formula	space group	theory	V/N [Å³ per atom]
B2LiO6Sb	R-3	DFT-r2SCAN	9.6
GeIrPr	Pnma	DFT-PBE	20.6